Q: What does r2SCANh give for Zr₁₅Li₂₄N₂₈ in P3, No. 143?
A: The computed band gap is 2.18 eV.

Task: estimate the r2SCAN meta-GGA result for a (112̄1)-oriented surface of PdFeP in P6̄2m, No. 189 (slab: large).
Answer: adsorption energy of F by r2SCAN -0.82 eV

Q: What does HSE06 hybrid DFT give for BeSr₂Sb₂ in Pnma, No. 62?
A: The computed least direct gap is 0.45 eV and the computed band gap with spin-orbit coupling is 0.23 eV.

Q: What does r2SCAN meta-GGA give for Hᵢ in RuCoP₂ in Pmn2₁, No. 31?
A: The binding energy of one added H atom is -1.18 eV, the volume that one added H atom takes up is 3.5 Å³ and the change of the cell's net moment with one H atom added is 0.00 μB.

Q: What does r2SCAN meta-GGA give for Cs2MgI2Br2 in I4/mmm?
A: The shear modulus is 6 GPa and the Young's modulus is 15 GPa.

Q: What does r2SCAN+rVV10 give for the (001) surface of HgAlSiAs3 in C222?
A: The surface energy is 0.64 J/m2.

Task: estimate the HSE06 hybrid DFT result for Cs2KYH6 in Fm-3m.
Answer: computed band gap 3.90 eV

Task: estimate the r2SCAN meta-GGA result for V₂Y₂CaSi₃O₁₂ in I4₁/acd, No. 142.
Answer: formation energy -3.21 eV/atom

Task: estimate the r2SCAN+rVV10 result for AlGeSbO₆ in P4₂nm, No. 102.
Answer: volume 9.8 Å³/atom

Q: What does r2SCAN meta-GGA give for Ta₁₅Ba₂O₃₂ in R3̄, No. 148?
A: The density is 9.30 g/cm³, the energy above competing phases is -17 meV/atom, the cohesive energy is 7.39 eV/atom and the states at Fermi level is 0.20 per eV per atom.

Q: What does DFT (PBEsol) give for NbTa₂B₆ in P6/mmm, No. 191?
A: The formation energy is -0.74 eV/atom.

Q: What does r2SCAN meta-GGA give for a (0001)-oriented surface of AlGaO₃ in R3̄, No. 148?
A: The surface energy is 1.25 J/m2.